Computed values

Q: What does PBEsol give for a sheet of Ga$_2$SeTe?
A: The highest zone-centre vibration of the computed cell is 296.9 cm⁻¹.

Task: estimate the HSE06@PBE result for the (11$\bar{2}$0) surface plane of ZnSiN$_2$ (R3m, rhombohedral) (4.6 Å film).
Answer: electron affinity 4.26 eV